First-principles data

According to r2SCAN+rVV10, a slab model of the tetragonal ZrO$_{2}$ (112) surface (P42/nmc, free-standing, 8 cation layers) (indexed in a 3.6 × 3.6 × 5.2 Å basis, double-sided H$_{2}$O adsorption, 2 per side per 37 Å² cell) (remark: not checked against measurements; it may have no barrier to the lower form; only metastable) has a change from the bulk in the spacing between cation layers 1 and 2 (counted from the surface, mean of both faces) of -5.3 %, a change from the bulk in the spacing between cation layers 2 and 3 (counted from the surface, mean of both faces) of 3.3 %, a change from the bulk in the spacing between cation layers 3 and 4 (counted from the surface, mean of both faces) of -0.3 % and a change from the bulk in the spacing between cation layers 4 and 5 (counted from the surface, mean of both faces) of 0.5 %.

According to r2SCAN+rVV10, a freestanding Hf$_{0.5}$Zr$_{0.5}$O$_{2}$ membrane with (001) faces and 6 cation layers, derived from the polar oIII polymorph (Pca2_1) (polar axis c, Hf and Zr in alternate planes, at -3% biaxial strain, with 1 × (OH⁻ added on the positive face and H⁺ added on the negative face) per 25 Å² cell) (remark: not checked against measurements) has a change from the bulk in the spacing between cation layers 1 and 2 (counted from the polarization's positive face) of -2.9 %, a change from the bulk in the spacing between cation layers 2 and 3 (counted from the polarization's positive face) of -0.2 %, a change from the bulk in the spacing between cation layers 3 and 4 (counted from the polarization's positive face) of -0.2 %, a change from the bulk in the spacing between cation layers 4 and 5 (counted from the polarization's positive face) of 0.4 % and a change from the bulk in the spacing between cation layers 5 and 6 (counted from the polarization's positive face) of -0.5 %.

At the r2SCAN+rVV10 level, a slab model of the tetragonal HfO$_{2}$ (112) surface (P42/nmc, free-standing, 8 cation layers) (indexed with a = 3.6 Å, b = 3.6 Å, c = 5.2 Å, clean slab biaxially strained by +1.5%) (remark: this method missed its lab check; it may have no barrier to the lower form; only metastable) shows a change from the bulk in the spacing between cation layers 1 and 2 (counted from the face with the higher vacuum level) of -8.0 %, a change from the bulk in the spacing between cation layers 2 and 3 (counted from the face with the higher vacuum level) of 1.8 %, a change from the bulk in the spacing between cation layers 3 and 4 (counted from the face with the higher vacuum level) of -2.6 %, a change from the bulk in the spacing between cation layers 4 and 5 (counted from the face with the higher vacuum level) of 0.5 %, a change from the bulk in the spacing between cation layers 5 and 6 (counted from the face with the higher vacuum level) of -2.4 % and a change from the bulk in the spacing between cation layers 6 and 7 (counted from the face with the higher vacuum level) of 9.0 %.